Computed values

r²SCAN predicts that Si-doped InGaZnO4 (R3m, 6.25% of Ga sites, 7.7×10²⁰ cm⁻³) (crystal with Ga and Zn in separate layers, periodic array of neutral dopants, at the undoped r2SCAN lattice, no spin-orbit coupling) (remark: the same calculation in HSE06 missed its lab check) has a Fermi level relative to the valence band maximum of 2.743 eV, a doping-induced increase in optical bandgap of 1.003 eV, an optical effective mass of the conduction electrons of 0.391 mₑ and an unscreened free-carrier plasma energy of 1.64 eV.
HSE06 predicts that a Si vacancy with added 2 H near the interface of HfO2/SiO2 on Si0.75Ge0.25(001) strained to Si (3.1 Å into the Si0.75Ge0.25 from interface 1, the upper (001) face of Si0.75Ge0.25 against SiO2) (remark: one site in one model; the defect moves or rebonds away from this site; an unsure charge correction; not checked against measurements) has a reaction energy ΔE of passivation by atom exchange with H2 molecules, for a Fermi level in the middle of the Si0.75Ge0.25 band gap (ΔE < 0 if exothermic) of 2.14 eV.
r²SCAN gives indium impurity at the CSL Σ5 (310)[001] symmetric tilt boundary in fcc copper (one solute atom per 0.81 nm²) (remark: only its sign was checked against measurements) a Rice-Wang strengthening energy per solute atom (positive = strengthening, negative = embrittling), solute in its most stable site on either fracture surface of -0.28 eV and a change in work of separation per unit area (solute at its most stable site on either fracture surface) of -0.06 J m⁻².
TASK gives H_i near the SiO2/4H-SiC interface, polar (0001) and (000-1) faces (2.0 Å into the amorphous SiO2 from interface 2, the C face, (000-1), of 4H-SiC against SiO2, bonded to 1 O at charge +1, bonded to 1 C at charge -1) (remark: one site in one model; shallow levels aren't counted; the H stays a proton, with its electrons on the stack's own atoms; its depth differs with its charge) an equilibrium charge state for E_F = E_VBM of 4H-SiC of 1 e and a lowest-formation-energy charge state at the 4H-SiC conduction band minimum of -1 e.
r²SCAN+rVV10 gives an F atom (bonded to Hf of the surface; accepting an H bond from O) of reacted HF (split into F (on Hf) and H (on O)) on clean m-HfO2(001) (coverage 0.95 per nm²) (remark: the surface is metastable, as it has a lower form; other products may be lower) an interatomic distance of the F-Hf bond (adsorbate to substrate) of 1.95 Å, a H-to-acceptor distance in the hydrogen bond received from oxygen of 1.94 Å and a height above the topmost non-hydrogen atom of the adsorbate-free surface of 0.5 Å.
GGA-PBEsol predicts that Cl substituting for Ti at the metastable form of the coincidence interface of C54 TiSi2(001) with N-terminated wurtzite AlN(000-1) (one solute atom per 0.79 nm², matched at 4:9 surface cells, rotated by 0.1°, AlN strained by 2.5% and 1.9%, with a the shortest axis and c the longest) (remark: the same calculation in r2SCAN missed its lab check; an idealized interface, with no sites tried inside the AlN; the clean interface may be only metastable; a lower, rearranged form isn't counted; the conductor would break within itself first) has a change in Griffith work of interfacial separation per solute atom (Rice-Wang, negative if embrittling), solute on the TiSi2 fracture surface of -1.96 eV.
r²SCAN+rVV10 gives acetic acid adsorbed on amorphous SiO2 with 4.1 OH per nm² (coverage 0.69 per nm², intact) (remark: one small patch, and a learned potential made the glass; the surface is metastable, as it has a lower form) a q_ads (Bader, net) of 0.02 e and a vacuum-level change caused by the adsorbate of 0.20 eV.
rev-vdW-DF2 predicts that the reaction CH2C(CH)CH2* → CH2C(C)CH2* + H* on Ru(10-11) (remark: not checked against measurements) has a surface reaction energy ΔE, each adsorbate in its own cell of -0.55 eV.
transition-state theory on ωB97M-V//r²SCAN+rVV10 predicts that the reaction SiH4(g) + Cl* → SiH3* + HCl(g) (exchange with a surface group; the two bonds swap partners) at a surface Ge atom on chlorine-passivated germanium (001) surface with 2×1 periodicity (2.56 nm² cell) (remark: not checked against measurements) has a log rate (base 10, s⁻¹ per free site) with the gas at 1 Torr as the initial state, at 300 °C of -10.2, a log rate (base 10, s⁻¹ per free site) with the gas at 1 Torr as the initial state, at 400 °C of -8.2 and a log rate (base 10, s⁻¹ per free site) with the gas at 1 Torr as the initial state, at 500 °C of -6.7.
RPBE//r²SCAN+rVV10 gives the etch step CH3Cl(g) → CH3 (on 1 N) + Cl (on 1 Si) (CH3Cl breaking its C-Cl bond) on adsorbate-free β-Si3N4(0001) (1.50 nm² cell) (remark: not checked against measurements; the surface is metastable, as it has a lower form) an intrinsic activation energy (relative to the adsorbed reactant) of 1.16 eV, a saddle-point energy relative to the separated reactants of 0.82 eV and a reverse activation barrier, E_a,rev of 2.56 eV.
PBEsol ΔSCF on r²SCAN+rVV10 geometries gives a C atom (bonded to 2 H and 2 C) of intact adsorbed EtCOOH on bare, unpassivated NiSi(010) (space group No. 62, Pnma setting, b shortest) (coverage 0.89 per nm²) (remark: its lab check passed, but had no case like this; the thin slab distorts; the surface is metastable, as it has a lower form; at best metastable, as a reacted form is lower; a bond of the surface opens) a C 1s core-level binding energy relative to E_F (calibrated against one experimental peak) of 284.78 eV.
r²SCAN+rVV10 predicts that polar orthorhombic (Pca21) ZrO2 ((111) film at -2% biaxial strain, lowest unconstrained path found for polarization reversal in 32 formula units) has a V‡ per cation site of 33.31 Å3 and a calculated band gap (at the transition state) of 4.52 eV.
PBE0-D3(BJ)/SMD//B3LYP-D4 gives F⁻-mediated splitting of SiH(OH)2-GeH3 (SiGe model cluster) at its Si–Ge bond under aqueous conditions (3 further explicit waters, etchant at 1 mol/L, associative path) (remark: this method missed its lab check; the change with temperature is unreliable; ωB97M-V's barriers for Ge and SiGe are far above those from measured etch rates) a log10 k (Eyring, per bond, k in s⁻¹, 80 °C, 1 M etchant) of 4.4.
r²SCAN predicts that an O atom (neighbours Zn at 2.03 Å (which has 4 O), Zn at 2.06 Å (4 O), In at 2.24 Å (5 O), In at 2.26 Å (5 O); 2.94 Å from the defect) at an O vacancy (charge +1; the missing O was bonded to 4 In; nearest metals In at 2.0 Å, In at 2.0 Å, In at 2.3 Å, In at 3.6 Å and In at 3.7 Å) in amorphous In-Ga-Zn oxide (In:Ga:Zn = 5:1:3) (remark: a learned potential made the glass; it may ionize in a larger cell; this form is never the stable one in HSE06) has a site-projected s spin magnetisation (PAW sphere) of 0.004 electrons and a p contribution to the atom's net spin in its projector augmented-wave (PAW) sphere of 0.035 electrons.
ωB97M-V/C-PCM//B3LYP-D4 predicts that the hydrolysis of the Si–Cl bond of SiH3-Cl in water (3 further explicit waters, in pure water, associative path) (remark: this method missed its lab check; no saddle was found, so a constrained structure stands in for it) has a first transition-state free energy referenced to the reactants at infinite separation (silicon–oxygen bond formation, 25 °C) of 22.7 kJ mol⁻¹.
HSE06-D3(BJ)//r²SCAN+rVV10 with a ωB97M-V cluster correction gives the reaction AsH2* + H* → AsH* + H2(g) (elimination from an adsorbed fragment; the group's H leaves with the other site's H, and its As atom bonds to that site) at two neighbouring atoms of a step's edge (Si-AsH2 and Si-H) on H-covered Si(001)-(2×1) with unrebonded SB step edges, apart from the reacting sites (4.73 nm² cell) (remark: not checked against measurements) a reaction energy with products at infinite separation of 1.00 eV, a reaction energy with products still adsorbed of 0.93 eV and a desorption energy E_des (gaseous product) of 0.08 eV.
r²SCAN+rVV10 gives atomic N adsorbed on fluorinated β-Ga2O3(010), with 2.9 terminal F and 8.7 bridging F per nm² (coverage 0.73 per nm²) (remark: the surface is metastable, as it has a lower form; a bond of the surface opens) a deformation energy of the substrate of 3.43 eV, an adsorbate-surface interaction energy E_int at the adsorbed geometry of -4.61 eV, a non-local dispersion part of the adsorption energy of -0.08 eV, a change in vibrational zero-point energy (ZPE) due to adsorption of 0.11 eV and a highest harmonic wavenumber of the adsorbate of 1101 cm⁻¹.
r²SCAN ΔSCF gives the nearest metal to an H on metal at an O vacancy holding two H (charge +2) in amorphous 10:1:1 indium-gallium-zinc oxide (remark: not checked against measurements; a learned potential made the glass; without the cell's charged background, about 0.2 eV higher per unit of positive charge) a mean In 3d core-level binding-energy shift over 4 In sites (relative to the In mean in the defect-free film) of 0.33 eV, an In 3d CLS (min. of 4 In sites, site BE minus average In BE in the defect-free film) of 0.19 eV and a ΔBE(In 3d) relative to the In mean in the defect-free film (max of 4 In sites) of 0.64 eV.
r²SCAN+rVV10 gives Sc-doped rutile TiO2 with 2 Sc replacing Ti and 1 O vacancy per 8 formula units (lowest arrangement found, (101) film clamped to the lattice of IrO2, space group P1) (remark: not checked against measurements) a fractional contribution of oxygen to the valence band edge of 0.99, a relative contribution of Ti orbitals to the CB edge of 0.90 and a relative contribution of O orbitals to the CB edge of 0.08.
ωB97X-D3(BJ) gives gaseous MoCl2(PMe3)2 (name: dichlorobis(trimethylphosphine)molybdenum) (remark: a ground state's spin is unsure) a stockholder (Hirshfeld) charge on Mo of 0.23 e, a q_Hirshfeld per Cl atom of -0.37 e, a Hirshfeld charge on each trimethylphosphine ligand of 0.25 e, a Hirshfeld spin on Mo of 3.44, a Hirshfeld spin on each Cl of 0.15 and a Hirshfeld spin population on each trimethylphosphine ligand of 0.13.
transition-state theory on r²SCAN+rVV10 predicts that the reaction Mo(MeCp)(CO)2(NO) → O* + C8H7MoNO2* (Mo(MeCp)(CO)2(NO) = dicarbonyl(methylcyclopentadienyl)(nitrosyl)molybdenum) on bare Co(0001) (0.84 nm² cell, gas at 10 Pa) (remark: this method missed its lab check on sticking probabilities; other bonds change too; with estimated vibrations) has an activation energy for reaction out of the adsorbed state from the Arrhenius equation at 250 °C of 0.56 eV, a log10 of the first-order pre-exponential factor for reaction of the adsorbed species in s⁻¹ at 250 °C of 13.1, a log10 of the forward rate constant from the adsorbed state (s⁻¹) at 250 °C of 7.7, a log10 of the rate constant of the reverse reaction in s⁻¹ at 250 °C of -14.2 and a log10 of the reaction probability at 250 °C of 0.0.
rev-vdW-DF2 gives H2 on (CH3)3CN/Mo(110) at a precoverage of 2.9 (CH3)3CN/nm² (1.75 nm² cell) (remark: this method missed its lab check on clean surfaces; an adsorbed state may be short-lived; it may split as it lands; the clean surface's cell may differ in width) a ΔE_ads relative to the clean surface (positive = weaker adsorption) of 0.03 eV.
G0W0@r²SCAN + r²SCAN relaxation energies gives the Pd(Ge) defect in ordered Ge0.25Si0.75 (P-4m2) (an ordered alloy) (remark: less sure for a partly filled d or f shell; not converged with the cell's size; not checked against measurements) a charge-state transition level (+1/0) referenced to the VBM of 0.26 eV.
r²SCAN gives an O atom (of a hydroxyl; neighbours Zn at 2.02 Å (which has 5 O), Zn at 2.03 Å (4 O), In at 2.45 Å (6 O); H at 0.973 Å; 0.97 Å from the defect) at interstitial H (charge +1; as a hydroxyl; nearest metals Zn at 2.4 Å, In at 2.5 Å, Zn at 2.5 Å, In at 2.6 Å and In at 2.6 Å) in amorphous 4:2:3 indium-gallium-zinc oxide (remark: not checked against measurements; a learned potential made the glass; without the cell's charged background, about 0.2 eV higher per unit of positive charge; with the core hole its sign may differ) an initial-state contribution to the O 1s binding energy shift from the average over O atoms in the defect-free film of 0.89 eV and a change in the atom's initial-state O 1s binding energy on introducing the defect of 1.42 eV.
ωB97M-V//ωB97X-D3(BJ) predicts that gaseous HfH3(SH) (name: trihydrido(sulfanyl)hafnium) has a Hf 5d character of the added electron's orbital in the geometry-optimised anion of 85 %, a H 1s character of the added electron's orbital in the geometry-optimised anion of 4 %, a fraction of the excess-electron orbital not spanned by the occupied free-atom shells at the anion equilibrium geometry of 6 % and a root-mean-square radius of the excess electron's orbital at the optimized anion geometry of 1.7 Å.
r²SCAN-D4//ωB97X-D3(BJ) gives gaseous BMe(AsH3) (name: (arsine)(methyl)boron) (remark: a ground state's spin is unsure) an E(triplet) − E(singlet) of -0.18 eV.
ωB97X-D3(BJ) gives gaseous RuBr3⁺ (triplet, cation of: ruthenium tribromide) (remark: a ground state's spin is unsure) a zero point energy (ZPE) of 0.076 eV.
RPBE//rev-vdW-DF2 gives CHCHCHCCH* → CHCHCH* + CHC* on Si-terminated NiSi2(111) a forward barrier E_a,fwd, referenced to the adsorbed reactant of 1.17 eV.
HSE06 gives Cl on O's site in amorphous InGaZnO4 of low density (5.24 g/cm³) (at an O site originally bonded to Ga at 1.84 Å, Ga at 1.84 Å, Zn at 2.04 Å) (remark: a learned potential made the glass; not checked against measurements; one site in one model) a charge-state transition level (+1/-1) under the CBM of -0.73 eV.
harmonic transition-state theory on r²SCAN+rVV10//rev-vdW-DF2 gives the reaction NHCHCHNH* → NHCHCHN* + H* on Al/Ni-terminated NiAl(110) (remark: the same calculation in rev-vdW-DF2 missed its lab check on barriers) a log10(k_1/s⁻¹), forward step, T = 200 °C of 5.0, a log10(k_1/s⁻¹), forward step, T = 300 °C of 6.6, a log10(k_1/s⁻¹), forward step, T = 400 °C of 7.8, a log10 k_b (s⁻¹ per site, unit coverages) at 300 °C of 1.9 and a log10 γ at 300 °C, γ = reaction probability per gas-surface collision of 0.0.
scalar-relativistic r²SCAN gives an isolated system of one neutral zirconium atom and one neutral mercury atom (lowest electronic state found) a splitting between the two lowest-energy electron configurations found (R = 0.9 Å) of 0.04 eV, a splitting between the two lowest-energy electron configurations found (R = 1 Å) of 0.02 eV, a splitting between the two lowest-energy electron configurations found (R = 1.1 Å) of 0.18 eV, a splitting between the two lowest-energy electron configurations found (R = 1.2 Å) of 0.20 eV, a splitting between the two lowest-energy electron configurations found (R = 1.3 Å) of 0.11 eV and a splitting between the two lowest-energy electron configurations found (R = 1.4 Å) of 0.07 eV.
RPBE//rev-vdW-DF2 predicts that CHNH2(ads) → CHNH(ads) + H(ads) on Si-terminated NbSi2(10-12) (remark: the surface itself rearranges) has a forward barrier E_a,fwd, referenced to the adsorbed reactant of 1.03 eV.